Computed values

HSE06 run on BaAgP (space group P63/mmc), (11-20) surface, 4.4 Å slab finished: surface energy = 0.67 J/m2